First-principles data

IrRhMo2 (Pmmm, orthorhombic) by PET-OMAD-S (machine-learned potential) → shear modulus (Hill average) 153.6 GPa, Young's modulus (Hill average) 388.7 GPa, Poisson's ratio (Hill average) 0.266, longitudinal speed of sound in a polycrystal 5.854 km/s, transverse speed of sound in a polycrystal 3.307 km/s, elastic Debye temperature 450.1 K
CdCa3O4 (Pmmm, orthorhombic) by MACE-MPA-0 (machine-learned potential) → shear modulus (Hill average) 64.03 GPa, Young's modulus (Hill average) 160.1 GPa, Poisson's ratio (Hill average) 0.250, longitudinal speed of sound in a polycrystal 6.598 km/s, transverse speed of sound in a polycrystal 3.809 km/s, elastic Debye temperature 523.0 K